With r2SCAN+rVV10 and r2SCAN, we obtain for Rb₃SmP₂S₈ [P2₁, monoclinic] a largest longitudinal piezoelectric stress constant of 0.17 C/m2, a maximum longitudinal piezoelectric strain coefficient of 3.1 pC/N, an absolute value of the hydrostatic piezoelectric modulus d_h of 1.5 pC/N, a maximum g_33 over all directions of 42.5 mV m/N, a largest electromechanical coupling k_t² of 0.7 % and a highest electromechanical coupling k² in the thickness-shear mode of 0.4 %. With r²SCAN, we obtain for Li4Be3(PO4)3Cl [P-43n] a largest longitudinal piezoelectric stress constant of 0.12 C/m2, a maximum longitudinal piezoelectric strain coefficient of 1.1 pC/N, a highest shear-mode piezoelectric charge coefficient of 1.8 pC/N, an absolute value of the hydrostatic piezoelectric modulus d_h of 0.0 pC/N, a maximum g_33 over all directions of 23.7 mV m/N and a largest electromechanical coupling k_t² of 0.2 %. Calculations on La₂AgGaS₅ [Cmc2₁, orthorhombic] with r²SCAN yield a largest longitudinal piezoelectric stress constant of 0.36 C/m2, a maximum longitudinal piezoelectric strain coefficient of 7.3 pC/N, a highest shear-mode piezoelectric charge coefficient of 13.0 pC/N, an absolute value of the hydrostatic piezoelectric modulus d_h of 3.2 pC/N, a maximum g_33 over all directions of 42.9 mV m/N and a largest electromechanical coupling k_t² of 0.9 %. Calculations on Mg3CdSe4 [P-43m] with r2SCAN+rVV10 and r2SCAN yield a largest longitudinal piezoelectric stress constant of 0.28 C/m2, a maximum longitudinal piezoelectric strain coefficient of 5.7 pC/N, a highest shear-mode piezoelectric charge coefficient of 9.8 pC/N, an absolute value of the hydrostatic piezoelectric modulus d_h of 0.0 pC/N, a maximum g_33 over all directions of 84.8 mV m/N and a largest electromechanical coupling k_t² of 1.4 %. With r2SCAN+rVV10 and r2SCAN, we obtain for AuCN [P6mm] a largest longitudinal piezoelectric stress constant of 0.92 C/m2, an absolute value of the hydrostatic piezoelectric modulus d_h of 1.6 pC/N, a largest electromechanical coupling k_t² of 1.9 % and a maximum effective transverse piezoelectric stress constant of a clamped thin film of 0.57 C/m2. Calculations on Na₂CdGe₂S₆ [Cc, monoclinic] with r²SCAN yield a largest longitudinal piezoelectric stress constant of 0.37 C/m2, a maximum longitudinal piezoelectric strain coefficient of 16.6 pC/N, a highest shear-mode piezoelectric charge coefficient of 28.0 pC/N, an absolute value of the hydrostatic piezoelectric modulus d_h of 3.8 pC/N, a maximum g_33 over all directions of 196 mV m/N and a largest electromechanical coupling k_t² of 4.0 %. Calculations on HgZnSe2 [Pmn21] with r2SCAN+rVV10 and r2SCAN yield a largest longitudinal piezoelectric stress constant of 0.32 C/m2, a maximum longitudinal piezoelectric strain coefficient of 5.7 pC/N, a highest shear-mode piezoelectric charge coefficient of 10.6 pC/N, an absolute value of the hydrostatic piezoelectric modulus d_h of 0.2 pC/N, a maximum g_33 over all directions of 41.9 mV m/N and a largest electromechanical coupling k_t² of 0.8 %. With r2SCAN+rVV10 and r2SCAN, we obtain for ZnInAsTe [R3m] a largest longitudinal piezoelectric stress constant of 0.09 C/m2, a maximum longitudinal piezoelectric strain coefficient of 0.9 pC/N, a highest shear-mode piezoelectric charge coefficient of 1.6 pC/N, an absolute value of the hydrostatic piezoelectric modulus d_h of 0.7 pC/N, a maximum g_33 over all directions of 7.8 mV m/N and a largest electromechanical coupling k_t² of 0.1 %. With r2SCAN+rVV10 and r2SCAN, we obtain for CsTbSiS₄ [P2₁2₁2₁, orthorhombic] a largest longitudinal piezoelectric stress constant of 0.01 C/m2, a maximum longitudinal piezoelectric strain coefficient of 0.1 pC/N, a highest shear-mode piezoelectric charge coefficient of 2.6 pC/N, an absolute value of the hydrostatic piezoelectric modulus d_h of 0.0 pC/N, a maximum g_33 over all directions of 1.3 mV m/N and a largest electromechanical coupling k_t² of 0.0 %. Calculations on La₃Ga₅HfO₁₄ [P321, trigonal] with r²SCAN yield a largest longitudinal piezoelectric stress constant of 0.24 C/m2, a maximum longitudinal piezoelectric strain coefficient of 2.5 pC/N, a highest shear-mode piezoelectric charge coefficient of 5.7 pC/N, an absolute value of the hydrostatic piezoelectric modulus d_h of 0.0 pC/N, a maximum g_33 over all directions of 15.1 mV m/N and a largest electromechanical coupling k_t² of 0.2 %. With r²SCAN, we obtain for 33R-SiC [R3m, rhombohedral] a largest longitudinal piezoelectric stress constant of 0.06 C/m2, a maximum longitudinal piezoelectric strain coefficient of 0.1 pC/N, a highest shear-mode piezoelectric charge coefficient of 0.1 pC/N, an absolute value of the hydrostatic piezoelectric modulus d_h of 0.0 pC/N, a maximum g_33 over all directions of 1.1 mV m/N and a largest electromechanical coupling k_t² of 0.0 %. Calculations on Ge₅Si₁₁ [P1, triclinic] with r²SCAN yield a largest longitudinal piezoelectric stress constant of 0.00 C/m2, a maximum longitudinal piezoelectric strain coefficient of 0.0 pC/N, a highest shear-mode piezoelectric charge coefficient of 0.0 pC/N, an absolute value of the hydrostatic piezoelectric modulus d_h of 0.0 pC/N, a maximum g_33 over all directions of 0.2 mV m/N and a largest electromechanical coupling k_t² of 0.0 %. With r²SCAN, we obtain for Zn₃WN₄ [Pmn2₁, orthorhombic] a largest longitudinal piezoelectric stress constant of 0.62 C/m2, a maximum longitudinal piezoelectric strain coefficient of 3.7 pC/N, a highest shear-mode piezoelectric charge coefficient of 5.1 pC/N, an absolute value of the hydrostatic piezoelectric modulus d_h of 0.0 pC/N, a maximum g_33 over all directions of 29.4 mV m/N and a largest electromechanical coupling k_t² of 1.1 %. With r²SCAN, we obtain for SrAg₂SiSe₂S₂ [C2, monoclinic] a largest longitudinal piezoelectric stress constant of 0.54 C/m2, a maximum longitudinal piezoelectric strain coefficient of 15.6 pC/N, a highest shear-mode piezoelectric charge coefficient of 31.8 pC/N, an absolute value of the hydrostatic piezoelectric modulus d_h of 5.8 pC/N, a maximum g_33 over all directions of 106 mV m/N and a largest electromechanical coupling k_t² of 2.8 %. Calculations on Y₃CuGeS₇ [P6₃, hexagonal] with r²SCAN yield a largest longitudinal piezoelectric stress constant of 1.78 C/m2, a maximum longitudinal piezoelectric strain coefficient of 66.9 pC/N, a highest shear-mode piezoelectric charge coefficient of 70.5 pC/N, an absolute value of the hydrostatic piezoelectric modulus d_h of 20.7 pC/N, a maximum g_33 over all directions of 240 mV m/N and a largest electromechanical coupling k_t² of 25.3 %. With r2SCAN+rVV10 and r2SCAN, we obtain for Sn₄TeS₃ [Pm, monoclinic] a largest longitudinal piezoelectric stress constant of 0.81 C/m2, a maximum longitudinal piezoelectric strain coefficient of 19.5 pC/N, a highest shear-mode piezoelectric charge coefficient of 40.2 pC/N, an absolute value of the hydrostatic piezoelectric modulus d_h of 10.7 pC/N, a maximum g_33 over all directions of 70.1 mV m/N and a largest electromechanical coupling k_t² of 4.0 %. With r2SCAN and HSE06, we obtain for Ca₃Gd₄O₉ [R3, rhombohedral] a largest longitudinal piezoelectric stress constant of 0.58 C/m2, a maximum longitudinal piezoelectric strain coefficient of 11.3 pC/N, a highest shear-mode piezoelectric charge coefficient of 23.4 pC/N, an absolute value of the hydrostatic piezoelectric modulus d_h of 0.8 pC/N, a maximum g_33 over all directions of 48.3 mV m/N and a largest electromechanical coupling k_t² of 0.9 %. With r2SCAN+rVV10 and r2SCAN, we obtain for SrCaAuSb [F4̄3m, cubic] a largest longitudinal piezoelectric stress constant of 0.05 C/m2, a maximum longitudinal piezoelectric strain coefficient of 1.4 pC/N, a highest shear-mode piezoelectric charge coefficient of 2.4 pC/N, an absolute value of the hydrostatic piezoelectric modulus d_h of 0.0 pC/N, a maximum g_33 over all directions of 4.4 mV m/N and a largest electromechanical coupling k_t² of 0.0 %. Calculations on In₄AsP₃ [P4̄3m, cubic] with r2SCAN+rVV10 and r2SCAN yield a largest longitudinal piezoelectric stress constant of 0.01 C/m2, a maximum longitudinal piezoelectric strain coefficient of 0.1 pC/N, a highest shear-mode piezoelectric charge coefficient of 0.2 pC/N, an absolute value of the hydrostatic piezoelectric modulus d_h of 0.0 pC/N, a maximum g_33 over all directions of 0.9 mV m/N and a largest electromechanical coupling k_t² of 0.0 %. Calculations on Ag2CdZn3Ga2S8 [P1] with r²SCAN yield a largest longitudinal piezoelectric stress constant of 0.27 C/m2, a maximum longitudinal piezoelectric strain coefficient of 3.9 pC/N, a highest shear-mode piezoelectric charge coefficient of 7.3 pC/N, an absolute value of the hydrostatic piezoelectric modulus d_h of 0.7 pC/N, a maximum g_33 over all directions of 48.5 mV m/N and a largest electromechanical coupling k_t² of 0.7 %. Calculations on FeW₃(PO₄)₆ [P1, triclinic] with r2SCAN+U and HSE06 yield a largest longitudinal piezoelectric stress constant of 0.22 C/m2, a maximum longitudinal piezoelectric strain coefficient of 2.8 pC/N, a highest shear-mode piezoelectric charge coefficient of 6.2 pC/N, an absolute value of the hydrostatic piezoelectric modulus d_h of 2.3 pC/N, a maximum g_33 over all directions of 34.3 mV m/N and a largest electromechanical coupling k_t² of 0.5 %. Calculations on Al₁₇O₂₁N₃ [P1, triclinic] with r²SCAN yield a largest longitudinal piezoelectric stress constant of 0.18 C/m2, a maximum longitudinal piezoelectric strain coefficient of 0.9 pC/N, a highest shear-mode piezoelectric charge coefficient of 1.6 pC/N, an absolute value of the hydrostatic piezoelectric modulus d_h of 0.2 pC/N, a maximum g_33 over all directions of 10.4 mV m/N and a largest electromechanical coupling k_t² of 0.1 %. With r2SCAN and PBEsol+U, we obtain for MnTiVSe2S2 [Cm] a largest longitudinal piezoelectric stress constant of 0.55 C/m2, a maximum longitudinal piezoelectric strain coefficient of 7.2 pC/N, a highest shear-mode piezoelectric charge coefficient of 12.7 pC/N, an absolute value of the hydrostatic piezoelectric modulus d_h of 3.2 pC/N, a maximum g_33 over all directions of 40.4 mV m/N and a largest electromechanical coupling k_t² of 1.9 %. Calculations on La₃AgSiSe₇ [P6₃, hexagonal] with r²SCAN yield a largest longitudinal piezoelectric stress constant of 0.48 C/m2, a maximum longitudinal piezoelectric strain coefficient of 9.8 pC/N, a highest shear-mode piezoelectric charge coefficient of 14.1 pC/N, an absolute value of the hydrostatic piezoelectric modulus d_h of 2.3 pC/N, a maximum g_33 over all directions of 64.8 mV m/N and a largest electromechanical coupling k_t² of 1.6 %.